DFT results

Q: What does r²SCAN give for ZnO (zinc(II) oxide) [P6₃mc] (wurtzite structure, under a constant hydrostatic tension of 2 GPa, in shear on (0001) along [1-100], other stresses relaxed, stress and strain counted from the hydrostatic state)?
A: The ΔH_strain at 21% shear strain is 61.1 meV per atom, the ΔH_strain at 24.5% shear strain is 81.3 meV per atom, the ΔH_strain at 28% shear strain is 103.2 meV per atom, the ΔH_strain at 31.5% shear strain is 126.2 meV per atom, the ΔH_strain at 33.3% shear strain is 138.3 meV per atom and the ΔH_strain at 35% shear strain is 149.1 meV per atom.